First-principles data

| compound | symmetry | method | hyperbolic window width [eV] | mean interband ε″ (800–2500 nm) |
|---|---|---|---|---|
| HfNbAl$_2$ | No. 123 | r2SCAN | 0.00 | 33 |
| LaIrPd$_2$Al$_4$ | No. 166 | r2SCAN | 0.00 | 32 |
| Ta$_4$Nb$_3$Ni$_6$ | No. 166 | r2SCAN | 0.00 | 68 |
| Ba3Pd2In3 | Cmcm | r2SCAN | 0.00 | 31 |
| Sr$_4$AuIn$_3$ | No. 123 | r2SCAN | 0.00 | 24 |
| LaPd$_2$Si | No. 63 | r2SCAN | 0.00 | 28 |
| La4NiZn3 | P4/mmm | r2SCAN | 0.00 | 37 |
| CuAuGa | P42/mmc | r2SCAN | 0.00 | 29 |
| Ca$_2$Au$_3$Ga | No. 8 | r2SCAN | 0.00 | 40 |
| La3Mg3Pd2In | P-62m | r2SCAN | 0.00 | 44 |
| La$_2$TeS | No. 166 | r2SCAN+rVV10 | 0.19 | 33 |
| HfZrZnAl | No. 119 | r2SCAN | 0.00 | 35 |
| Ca5LaPt6 | Cmmm | r2SCAN | 0.00 | 35 |
| Sr$_2$MgNi$_3$Ge$_4$ | No. 115 | r2SCAN | 0.00 | 30 |
| La4In5Ge2 | P2/m | r2SCAN | 0.00 | 32 |
| SrPd4Sn4 | I4/m | r2SCAN | 0.00 | 20 |